First-principles data

Crystal, Case, Functional, Remark, Nuclear quadrupole coupling constant C_Q of ¹⁷O [MHz], Quadrupolar asymmetry parameter η_Q
low-density a-InGaZnO4 (ρ = 5.53 g/cm³), "O atom (bonded to 1 In and 2 Ga; 3.08 Å from the defect) at interstitial H (charge -1; as H on metal; nearest metals Zn at 1.7 Å, In at 1.9 Å, Zn at 3.0 Å, Ga at 3.3 Å and Ga at 3.5 Å)", DFT-r2SCAN, such values missed their lab check; a learned potential made the glass; usually not the lowest form at this charge, -4.69, 0.84